1. (100)-oriented KHSe3 surface [#2], 18.9 Å thick layer: HISS E_vac − E_CBM 3.49 eV
2. NbRh2Pd [#123], Zn-for-Pd substitution, on 1 of 8 sublattice sites: WC (remark: doubtful: it includes the strain energy of another functional's geometry) substitutional energy -0.24 eV
3. Au5Ag4Al [#123]: DFT-PBEsol (remark: without LO-TO splitting) highest optical phonon frequency at Γ 277 cm-1
4. Ta2O5 [#59]: mBJ computed largest energy gap near the Fermi level 3.806 eV, computed highest occupied to lowest unoccupied eigenvalue gap 3.806 eV; vs measured: Ta2O5 (phase not stated): band gap = 4.2 eV (300 K)
5. SrAgBiSe3 [P21/m], neutral Bi vacancy, 24-atom cell, from the pure elements: DFT (r2SCAN) E_form 3.33 eV
6. NbW4S8Se2 [#8]: SG4 (remark: doubtful: it includes the strain energy of another functional's geometry) E_form -0.86 eV/atom
7. PoSe [#123]: MS-B86bl (remark: doubtful: the cell and its end members may not have kept one structure) alloy formation energy referenced to the Pm-3m phases of polonium and selenium -52.88 meV atom⁻¹
8. (010)-oriented Sc2GaAlN4 surface [#12], 6.1 Å thick layer: DFT (LDA) computed lowest direct band-gap energy E_dir 1.450 eV
9. (110)-oriented NbRhAl2 surface [#123], 10.4 Å thick layer: PET-OMAD-S (machine-learned potential) γ_surf 1.87 J m⁻²
10. Ta4W5 [#139], vanadium-for-W substitution (next to 8 W), on 1 of 15 sublattice sites: DFT (r2SCAN) DOS near EF (about ±0.4 eV) 0.735 states/eV per atom
11. KRuO3 [#166]: SevenNet-l3i5 (machine-learned potential) V/N 14.6 Å^3/atom
12. HfIr6Si4 [P-6m2], neutral Hf-on-Ir antisite (11-fold site), 33-atom cell: optPBE-vdW DOS near EF (about ±0.4 eV) 0.373 states/eV per atom
13. Y2GaSi2 [#127], neutral Y on the Ga site, simulation box of 30 atoms: DFT (LDA) DOS near EF (about ±0.4 eV) 0.431 states/eV per atom
14. ZnInGeAs3 [#8]: MACE-MPA-0 (machine-learned potential) V/N 25.6 Å^3/atom
15. Cd5Zn3Se6Te2 [#160]: hybrid DFT (HSE06) lattice parameter along the a axis 4.291 Å, c 84.97 Å
16. IrAg2CuAl4 [#156], Ni-for-Ir substitution, on 1 of 4 sublattice sites: SG4 DOS near EF (about ±0.4 eV) 0.234 states/eV per atom
17. Fr2MnCl4 [I4/mmm]: hybrid DFT (HSE06) computed largest energy gap near the Fermi level 5.037 eV, computed highest occupied to lowest unoccupied eigenvalue gap 5.037 eV, max. atomic spin moment ms 4.606 Bohr magnetons
18. (100)-oriented perovskite CaFeO3 surface [#62], 10.5 Å thick layer: DFT (r2SCAN) mean NN distance 1.940 Å, slab thickness between the outermost nuclei 9.952 Å, shortest interatomic distance 1.707 Å
19. Ta8CrMo11C8N12 [#156]: optB88-vdW DOS near EF (about ±0.4 eV) 0.257 states/eV per atom
20. (10-10)-oriented AuBi surface [#194], 4.0 Å thick layer: hybrid DFT (HSE06) (remark: doubtful) WF 3.59 eV
21. (10-10)-oriented MnSe surface [#186], 14.3 Å thick layer: DFT-PBEsol (remark: not the ground state) max. atomic spin moment ms 4.239 Bohr magnetons
22. Bi3AsS3 [#11]: TASK computed bandgap 1.20 eV
23. (100)-oriented InGaSSe surface [#31], 5.8 Å thick layer: HSE06+D3(BJ) E_vac − E_CBM 4.62 eV
24. BiF2Cl, thin film exposing the (001) face, ca. 14 Å thick, in the ordered crystal's own setting, outermost F sites occupied by Br: hybrid DFT (HSE06) valence band maximum below the vacuum level 8.32 eV
25. cubic BaSnO3, W-for-Ba substitution, on 1 of 7 sublattice sites: DFT (r2SCAN) lattice parameter along the a axis 4.158 Å, lattice volume change on a per-atom basis 1.968 %
26. VSn2NbS8 [#10], Cl-for-S substitution (site 2 of 4), on 1 of 16 sublattice sites: MS-B86bl DOS near EF (about ±0.4 eV) 0.117 states/eV per atom, spin polarization around the Fermi energy 52.26 %, total spin magnetic moment of the cell 4.998 Bohr magnetons, max. atomic spin moment ms 1.747 Bohr magnetons
27. Nb2TiSe6, P-for-Se substitution (next to 1 Nb and 2 Ti) in a sheet, on 1 of 18 sublattice sites: HSE12+SOC WF 5.06 eV
28. FeIr2Rh [#139]: DFT-PBEsol V/N 13.3 Å^3/atom
29. Sr2Cu4AsSb3 [#115], neutral Sr vacancy, 30-atom cell, chemical potentials of the pure elements: hybrid DFT (HSE06) (remark: doubtful: it includes the strain energy of another functional's geometry) E_form 3.78 eV
30. ScGeTe3, I-for-Te substitution (next to 3 Ge and 3 Sc) in a sheet, on 1 of 12 sublattice sites: hybrid DFT (HSE06) substitutional energy -0.71 eV
31. In6Ga4As3P5Sb2 [#8]: DFT (LDA) (remark: doubtful: it includes the strain energy of another functional's geometry) ΔE_mix vs. R3m In3Ga2P4Sb and R3m In3Ga2As4Sb 4.426 meV atom⁻¹
32. (110)-oriented RhBi4 surface [#125], 19.9 Å thick layer: hybrid DFT (HSE06) (remark: doubtful: it includes the strain energy of another functional's geometry) γ_surf 0.46 J m⁻²